| compound | symmetry | case | method | remark | result | experiment |
|---|---|---|---|---|---|---|
| tetragonal Ta4SeS | P4mm | two-dimensional crystal, 2 monolayers | PBE | doubtful | work function 3.65 eV | - |
| monoclinic SnGeTe2 | Cm | - | PBEsol | - | shortest distance between two atoms 2.851 Å | - |
| trigonal Mg2CdZn3O6 | P3m1 | neutral O vacancy (site 2 of 6), 48-atom supercell, referenced to the pure elements | PBEsol | - | formation energy 3.99 eV | - |
| Hf3Zr3N4O6 | Cm | - | PBE | - | lattice constant a 10.59 Å; lattice constant b 4.065 Å; lattice constant c 10.66 Å | - |
| Fe5CoNi2 | Cmm2 | (010) surface, 3.8 Å film | PBEsol | - | density of states within about 0.2 eV of the Fermi level 1.166 states/eV per atom; largest spin moment on one atom 2.809 μB | - |
| trigonal Ga2NAs | P3m1 | (11-20) slab, 3.6 Å slab | PBE+D3(BJ) | - | electron affinity 3.08 eV | - |
| tetragonal TiHfCN | P4/mmm | (110) slab, 4.5 Å slab | r2SCAN | - | theoretical band gap 0.00 eV | - |
| nickel monoaluminide (NiAl) | - | (110)-oriented slab, approximately 14 Å thick, with Ti on the outermost Al sites | PBE | - | density of states within about 0.2 eV of the Fermi level 0.547 states/eV per atom | - |
| monoclinic Ta3Ge4Si2 | C2 | (001) slab, 6.7 Å slab | optB88-vdW | doubtful: it includes the strain energy of another functional's geometry | surface energy 2.05 J/m² | - |
| antifluorite sodium monoxide | - | (111) slab, 12.8 Å slab | PBEsol | - | theoretical band gap 1.67 eV | - |
| B2 ScRu | Pm-3m | (110) surface, 18.2 Å film | PBEsol | doubtful: it includes the strain energy of another functional's geometry | surface energy 2.21 J/m² | - |
| Mo | Im-3m | (001) surface, 6.3 Å film | LDA | - | density of states within about 0.2 eV of the Fermi level 1.292 states/eV per atom | - |
| monoclinic manganese(II) metavanadate (MnV2O6) | C2/m | neutral O self-interstitial, cell size N_atoms = 27 | PBEsol | - | net spin moment of the cell 15 μB; largest spin moment on one atom 3.664 μB | - |
| LiNbO3-type manganese metastannate | - | - | PET-OMat-S (machine-learned potential) | not the ground state | bulk modulus 152 GPa | MnSnO3 (perovskite, Pnma): bulk modulus = 196 GPa (powder, isothermal, high-pressure phase, extrapolated to zero pressure, K' assumed 4, diamond anvil cell XRD) |
| PtPb | - | (10-10) film, about 11 Å thick, with Sb for the outermost Pb | PBE | - | mean distance to the nearest neighbour 2.799 Å; height between the outermost atoms 9.462 Å; distance from a replaced site to the nearest atom of the rest of the film 2.787 Å | - |
| hexagonal columbium carbide (NbC) | P63/mmc | (11-20) slab, 7.8 Å slab | MEAM (force field) | - | surface energy 2.59 J/m² | NbC (Fm-3m): mean surface energy = 2.35 J/m² |
| orthorhombic CoNi3Si8 | Cmmm | neutral Si vacancy (next to 4 Ni), 24-atom supercell, referenced to the pure elements | PET-OMat-S (machine-learned potential) | - | formation energy 1.35 eV | - |
| trigonal InGa2P3 | P3m1 | substitutional Ge on the Ga site (site 1 of 2), 1/8 substitution | RPBE | - | theoretical widest gap near the Fermi level 0.515 eV; theoretical gap between filled and empty levels 0.000 eV | - |
| orthorhombic NiRhCuAl | Pmm2 | (110) slab, 8.6 Å slab | PBE | - | density of states within about 0.2 eV of the Fermi level 0.870 states/eV per atom | - |
| rhombohedral In2PSb | R3m | substitutional Cd on the In site (next to 1 P and 3 Sb), 12.5% Cd-doped | PBE | - | density of states within about 0.4 eV of the Fermi level 0.178 states/eV per atom | - |
| trigonal TaMo3S5Se3 | P3m1 | - | SevenNet-l3i5 (machine-learned potential) | doubtful: it includes the strain energy of another functional's geometry | formation energy -0.83 eV per atom | - |
| HfSSe | P3m1 | sheet, 3 layers | HSE06@PBE | - | electron affinity 4.73 eV | - |
| monoclinic SrMgO4 | P21/c | - | LDA | doubtful: it includes the strain energy of another functional's geometry | formation energy -2.08 eV per atom | - |
| tetragonal Ru2ZnSi | P4/mmm | - | PBE | doubtful: it includes the strain energy of another functional's geometry | formation energy -0.33 eV per atom | - |